We ran PBEsol + Boltzmann transport with a constant mean free path on Ga$_{2}$Ni$_{3}$Y (P6/mmm) (r2SCAN lattice parameters and atomic positions) (remark: not checked against measurements) and found that its [ρ(B) − ρ(0)]/ρ(0) (orbital, B ⊥ J, mean of three axes, Bλ = 100 T nm) is 3.5 %, its [ρ(B) − ρ(0)]/ρ(0) (orbital, B ⊥ J, mean of three axes, Bλ = 1000 T nm) is 89 %, its longitudinal orbital magnetoresistance Δρ/ρ at Bℓ = 100 T nm, averaged over three axes is 1.9 % and its longitudinal orbital magnetoresistance Δρ/ρ at Bℓ = 1000 T nm, averaged over three axes is 34 %. When Pd$_{2}$BaAs$_{2}$ (I4/mmm) (r2SCAN lattice parameters and atomic positions) is calculated with r2SCAN + Boltzmann transport with a constant mean free path (remark: not checked against measurements), the [ρ(B) − ρ(0)]/ρ(0) (orbital, B ⊥ J, mean of three axes, Bλ = 100 T nm) is 5.2 %, the [ρ(B) − ρ(0)]/ρ(0) (orbital, B ⊥ J, mean of three axes, Bλ = 1000 T nm) is 75 %, the longitudinal orbital magnetoresistance Δρ/ρ at Bℓ = 100 T nm, averaged over three axes is 1.9 % and the longitudinal orbital magnetoresistance Δρ/ρ at Bℓ = 1000 T nm, averaged over three axes is 24 %. When Sn$_{5}$La$_{2}$ (Cmmm) (r2SCAN-optimized geometry with lattice parameters a < c < b) is calculated with r2SCAN + Boltzmann transport with a constant mean free path (remark: not checked against measurements), the [ρ(B) − ρ(0)]/ρ(0) (orbital, B ⊥ J, mean of three axes, Bλ = 100 T nm) is 11 %, the [ρ(B) − ρ(0)]/ρ(0) (orbital, B ⊥ J, mean of three axes, Bλ = 1000 T nm) is 180 %, the longitudinal orbital magnetoresistance Δρ/ρ at Bℓ = 100 T nm, averaged over three axes is 5.6 % and the longitudinal orbital magnetoresistance Δρ/ρ at Bℓ = 1000 T nm, averaged over three axes is 50 %. When SnAuLi$_{2}$ (F$\bar{4}$3m) (r2SCAN lattice parameters and atomic positions) is calculated with r2SCAN + spin-orbit coupling + Boltzmann transport with a constant mean free path (remark: not checked against measurements), the [ρ(B) − ρ(0)]/ρ(0) (orbital, B ⊥ J, mean of three axes, Bλ = 100 T nm) is 0.51 %, the [ρ(B) − ρ(0)]/ρ(0) (orbital, B ⊥ J, mean of three axes, Bλ = 1000 T nm) is 21 %, the longitudinal orbital magnetoresistance Δρ/ρ at Bℓ = 100 T nm, averaged over three axes is 0.50 % and the longitudinal orbital magnetoresistance Δρ/ρ at Bℓ = 1000 T nm, averaged over three axes is 17 %. When Sn$_{4}$RuLi (I4/mcm) (r2SCAN lattice parameters and atomic positions) is calculated with PBEsol + Boltzmann transport with a constant mean free path (remark: not checked against measurements), the [ρ(B) − ρ(0)]/ρ(0) (orbital, B ⊥ J, mean of three axes, Bλ = 100 T nm) is 2.5 %, the [ρ(B) − ρ(0)]/ρ(0) (orbital, B ⊥ J, mean of three axes, Bλ = 1000 T nm) is 62 %, the longitudinal orbital magnetoresistance Δρ/ρ at Bℓ = 100 T nm, averaged over three axes is 1.0 % and the longitudinal orbital magnetoresistance Δρ/ρ at Bℓ = 1000 T nm, averaged over three axes is 22 %. We ran r2SCAN + spin-orbit coupling + Boltzmann transport with a constant mean free path on Pt$_{3}$Nb (P2$_{1}$/m) (crystal structure from r²SCAN, cell edges a, b, c in order of increasing length) (remark: not checked against measurements) and found that its [ρ(B) − ρ(0)]/ρ(0) (orbital, B ⊥ J, mean of three axes, Bλ = 100 T nm) is 1.4 %, its [ρ(B) − ρ(0)]/ρ(0) (orbital, B ⊥ J, mean of three axes, Bλ = 1000 T nm) is 49 %, its longitudinal orbital magnetoresistance Δρ/ρ at Bℓ = 100 T nm, averaged over three axes is 0.63 % and its longitudinal orbital magnetoresistance Δρ/ρ at Bℓ = 1000 T nm, averaged over three axes is 19 %. When ReHfSi (P$\bar{6}$2m) (r2SCAN lattice parameters and atomic positions) is calculated with PBEsol + Boltzmann transport with a constant mean free path (remark: not checked against measurements), the [ρ(B) − ρ(0)]/ρ(0) (orbital, B ⊥ J, mean of three axes, Bλ = 100 T nm) is 1.3 %, the [ρ(B) − ρ(0)]/ρ(0) (orbital, B ⊥ J, mean of three axes, Bλ = 1000 T nm) is 35 %, the longitudinal orbital magnetoresistance Δρ/ρ at Bℓ = 100 T nm, averaged over three axes is 0.73 % and the longitudinal orbital magnetoresistance Δρ/ρ at Bℓ = 1000 T nm, averaged over three axes is 12 %. We ran LAK + Boltzmann transport with a constant mean free path on Pt$_{2}$YSi$_{2}$ (I4/mmm) (r2SCAN lattice parameters and atomic positions) (remark: not checked against measurements) and found that its [ρ(B) − ρ(0)]/ρ(0) (orbital, B ⊥ J, mean of three axes, Bλ = 100 T nm) is 0.88 %, its [ρ(B) − ρ(0)]/ρ(0) (orbital, B ⊥ J, mean of three axes, Bλ = 1000 T nm) is 31 %, its longitudinal orbital magnetoresistance Δρ/ρ at Bℓ = 100 T nm, averaged over three axes is 0.32 % and its longitudinal orbital magnetoresistance Δρ/ρ at Bℓ = 1000 T nm, averaged over three axes is 10 %. When Zn$_{5}$Sr (P6/mmm) (r2SCAN lattice parameters and atomic positions) is calculated with r2SCAN + Boltzmann transport with a constant mean free path (remark: not checked against measurements), the [ρ(B) − ρ(0)]/ρ(0) (orbital, B ⊥ J, mean of three axes, Bλ = 100 T nm) is 2.6 %, the [ρ(B) − ρ(0)]/ρ(0) (orbital, B ⊥ J, mean of three axes, Bλ = 1000 T nm) is 59 %, the longitudinal orbital magnetoresistance Δρ/ρ at Bℓ = 100 T nm, averaged over three axes is 1.0 % and the longitudinal orbital magnetoresistance Δρ/ρ at Bℓ = 1000 T nm, averaged over three axes is 17 %. We ran HSE06 + Boltzmann transport with a constant mean free path on Cu$_{2}$TlSe$_{2}$ (I4/mmm) (r2SCAN lattice parameters and atomic positions) (remark: not checked against measurements) and found that its [ρ(B) − ρ(0)]/ρ(0) (orbital, B ⊥ J, mean of three axes, Bλ = 100 T nm) is 0.97 %, its [ρ(B) − ρ(0)]/ρ(0) (orbital, B ⊥ J, mean of three axes, Bλ = 1000 T nm) is 38 %, its longitudinal orbital magnetoresistance Δρ/ρ at Bℓ = 100 T nm, averaged over three axes is 0.59 % and its longitudinal orbital magnetoresistance Δρ/ρ at Bℓ = 1000 T nm, averaged over three axes is 22 %. We ran HSE06 + Boltzmann transport with a constant mean free path on Nb3Se4 (P63/m) (r2SCAN structure) (remark: not checked against measurements) and found that its [ρ(B) − ρ(0)]/ρ(0) (orbital, B ⊥ J, mean of three axes, Bλ = 100 T nm) is 1.3 %, its [ρ(B) − ρ(0)]/ρ(0) (orbital, B ⊥ J, mean of three axes, Bλ = 1000 T nm) is 60 %, its longitudinal orbital magnetoresistance Δρ/ρ at Bℓ = 100 T nm, averaged over three axes is 0.70 % and its longitudinal orbital magnetoresistance Δρ/ρ at Bℓ = 1000 T nm, averaged over three axes is 25 %. When YPtSi (Pnma) (r2SCAN structure, axes b < a < c) is calculated with LAK + Boltzmann transport with a constant mean free path (remark: not checked against measurements), the [ρ(B) − ρ(0)]/ρ(0) (orbital, B ⊥ J, mean of three axes, Bλ = 100 T nm) is 2.5 %, the [ρ(B) − ρ(0)]/ρ(0) (orbital, B ⊥ J, mean of three axes, Bλ = 1000 T nm) is 54 %, the longitudinal orbital magnetoresistance Δρ/ρ at Bℓ = 100 T nm, averaged over three axes is 1.5 % and the longitudinal orbital magnetoresistance Δρ/ρ at Bℓ = 1000 T nm, averaged over three axes is 25 %. When SrMg (Pm-3m) (r2SCAN structure) is calculated with PBEsol + Boltzmann transport with a constant mean free path (remark: not checked against measurements), the [ρ(B) − ρ(0)]/ρ(0) (orbital, B ⊥ J, mean of three axes, Bλ = 100 T nm) is 1.9 %, the [ρ(B) − ρ(0)]/ρ(0) (orbital, B ⊥ J, mean of three axes, Bλ = 1000 T nm) is 38 %, the longitudinal orbital magnetoresistance Δρ/ρ at Bℓ = 100 T nm, averaged over three axes is 0.59 % and the longitudinal orbital magnetoresistance Δρ/ρ at Bℓ = 1000 T nm, averaged over three axes is 11 %. When Co$_{2}$NiS$_{4}$ (Fd$\bar{3}$m) (r2SCAN lattice parameters and atomic positions) is calculated with PBEsol + Boltzmann transport with a constant mean free path (remark: not checked against measurements), the [ρ(B) − ρ(0)]/ρ(0) (orbital, B ⊥ J, mean of three axes, Bλ = 100 T nm) is 2.2 %, the [ρ(B) − ρ(0)]/ρ(0) (orbital, B ⊥ J, mean of three axes, Bλ = 1000 T nm) is 53 %, the longitudinal orbital magnetoresistance Δρ/ρ at Bℓ = 100 T nm, averaged over three axes is 0.70 % and the longitudinal orbital magnetoresistance Δρ/ρ at Bℓ = 1000 T nm, averaged over three axes is 10 %. When Li2IrGa (F-43m) (r2SCAN structure) is calculated with r2SCAN + Boltzmann transport with a constant mean free path (remark: not checked against measurements), the [ρ(B) − ρ(0)]/ρ(0) (orbital, B ⊥ J, mean of three axes, Bλ = 100 T nm) is 0.55 %, the [ρ(B) − ρ(0)]/ρ(0) (orbital, B ⊥ J, mean of three axes, Bλ = 1000 T nm) is 20 %, the longitudinal orbital magnetoresistance Δρ/ρ at Bℓ = 100 T nm, averaged over three axes is 0.23 % and the longitudinal orbital magnetoresistance Δρ/ρ at Bℓ = 1000 T nm, averaged over three axes is 5.3 %. When Cu$_{4}$Hf$_{3}$Ge$_{2}$ (P$\bar{6}$2m) (r2SCAN lattice parameters and atomic positions) is calculated with PBEsol + Boltzmann transport with a constant mean free path (remark: not checked against measurements), the [ρ(B) − ρ(0)]/ρ(0) (orbital, B ⊥ J, mean of three axes, Bλ = 100 T nm) is 2.2 %, the [ρ(B) − ρ(0)]/ρ(0) (orbital, B ⊥ J, mean of three axes, Bλ = 1000 T nm) is 64 %, the longitudinal orbital magnetoresistance Δρ/ρ at Bℓ = 100 T nm, averaged over three axes is 0.79 % and the longitudinal orbital magnetoresistance Δρ/ρ at Bℓ = 1000 T nm, averaged over three axes is 11 %. When Mo3Al2C (P4132) (r2SCAN structure) is calculated with r2SCAN + spin-orbit coupling + Boltzmann transport with a constant mean free path (remark: not checked against measurements), the [ρ(B) − ρ(0)]/ρ(0) (orbital, B ⊥ J, mean of three axes, Bλ = 100 T nm) is 4.9 %, the [ρ(B) − ρ(0)]/ρ(0) (orbital, B ⊥ J, mean of three axes, Bλ = 1000 T nm) is 110 %, the longitudinal orbital magnetoresistance Δρ/ρ at Bℓ = 100 T nm, averaged over three axes is 2.1 % and the longitudinal orbital magnetoresistance Δρ/ρ at Bℓ = 1000 T nm, averaged over three axes is 27 %. We ran r2SCAN + Boltzmann transport with a constant mean free path on Ta (Im$\bar{3}$m) (r2SCAN lattice parameters and atomic positions) (remark: not checked against measurements) and found that its [ρ(B) − ρ(0)]/ρ(0) (orbital, B ⊥ J, mean of three axes, Bλ = 100 T nm) is 0.16 %, its [ρ(B) − ρ(0)]/ρ(0) (orbital, B ⊥ J, mean of three axes, Bλ = 1000 T nm) is 9.3 %, its longitudinal orbital magnetoresistance Δρ/ρ at Bℓ = 100 T nm, averaged over three axes is 0.071 % and its longitudinal orbital magnetoresistance Δρ/ρ at Bℓ = 1000 T nm, averaged over three axes is 2.6 %. When Ir$_{3}$Zr$_{5}$ (P6$_{3}$/mcm) (r2SCAN lattice parameters and atomic positions) is calculated with HSE06 + Boltzmann transport with a constant mean free path (remark: not checked against measurements), the [ρ(B) − ρ(0)]/ρ(0) (orbital, B ⊥ J, mean of three axes, Bλ = 100 T nm) is 5.2 %, the [ρ(B) − ρ(0)]/ρ(0) (orbital, B ⊥ J, mean of three axes, Bλ = 1000 T nm) is 97 %, the longitudinal orbital magnetoresistance Δρ/ρ at Bℓ = 100 T nm, averaged over three axes is 2.6 % and the longitudinal orbital magnetoresistance Δρ/ρ at Bℓ = 1000 T nm, averaged over three axes is 30 %. When Zr3AlN (Cmcm) (r2SCAN structure, axes a < c < b) is calculated with LAK + Boltzmann transport with a constant mean free path (remark: not checked against measurements), the [ρ(B) − ρ(0)]/ρ(0) (orbital, B ⊥ J, mean of three axes, Bλ = 100 T nm) is 1.9 %, the [ρ(B) − ρ(0)]/ρ(0) (orbital, B ⊥ J, mean of three axes, Bλ = 1000 T nm) is 57 %, the longitudinal orbital magnetoresistance Δρ/ρ at Bℓ = 100 T nm, averaged over three axes is 0.70 % and the longitudinal orbital magnetoresistance Δρ/ρ at Bℓ = 1000 T nm, averaged over three axes is 15 %. We ran LAK + Boltzmann transport with a constant mean free path on Al$_{3}$Y$_{2}$Si$_{2}$ (C2/m) (r²SCAN geometry, b < c < a setting) (remark: not checked against measurements) and found that its [ρ(B) − ρ(0)]/ρ(0) (orbital, B ⊥ J, mean of three axes, Bλ = 100 T nm) is 1.3 %, its [ρ(B) − ρ(0)]/ρ(0) (orbital, B ⊥ J, mean of three axes, Bλ = 1000 T nm) is 44 %, its longitudinal orbital magnetoresistance Δρ/ρ at Bℓ = 100 T nm, averaged over three axes is 0.96 % and its longitudinal orbital magnetoresistance Δρ/ρ at Bℓ = 1000 T nm, averaged over three axes is 32 %. We ran r2SCAN + Boltzmann transport with a constant mean free path on Heusler Au2ZrIn (Fm-3m) (r2SCAN structure) (remark: not checked against measurements) and found that its [ρ(B) − ρ(0)]/ρ(0) (orbital, B ⊥ J, mean of three axes, Bλ = 100 T nm) is 0.37 %, its [ρ(B) − ρ(0)]/ρ(0) (orbital, B ⊥ J, mean of three axes, Bλ = 1000 T nm) is 8.1 %, its longitudinal orbital magnetoresistance Δρ/ρ at Bℓ = 100 T nm, averaged over three axes is 0.35 % and its longitudinal orbital magnetoresistance Δρ/ρ at Bℓ = 1000 T nm, averaged over three axes is 7.2 %. We ran HSE06 + Boltzmann transport with a constant mean free path on Bi$_{3}$PbIn$_{4}$ (I4/mcm) (r2SCAN lattice parameters and atomic positions) (remark: not checked against measurements; without dispersion, so weakly bound layers or chains may lie too far apart) and found that its [ρ(B) − ρ(0)]/ρ(0) (orbital, B ⊥ J, mean of three axes, Bλ = 100 T nm) is 8.7 %, its [ρ(B) − ρ(0)]/ρ(0) (orbital, B ⊥ J, mean of three axes, Bλ = 1000 T nm) is 140 %, its longitudinal orbital magnetoresistance Δρ/ρ at Bℓ = 100 T nm, averaged over three axes is 4.3 % and its longitudinal orbital magnetoresistance Δρ/ρ at Bℓ = 1000 T nm, averaged over three axes is 49 %. When rock salt SnSb (Fm$\bar{3}$m) (r2SCAN lattice parameters and atomic positions) is calculated with r2SCAN + spin-orbit coupling + Boltzmann transport with a constant mean free path (remark: not checked against measurements; without dispersion, so weakly bound layers or chains may lie too far apart), the [ρ(B) − ρ(0)]/ρ(0) (orbital, B ⊥ J, mean of three axes, Bλ = 100 T nm) is 0.88 %, the [ρ(B) − ρ(0)]/ρ(0) (orbital, B ⊥ J, mean of three axes, Bλ = 1000 T nm) is 17 %, the longitudinal orbital magnetoresistance Δρ/ρ at Bℓ = 100 T nm, averaged over three axes is 0.14 % and the longitudinal orbital magnetoresistance Δρ/ρ at Bℓ = 1000 T nm, averaged over three axes is 4.6 %.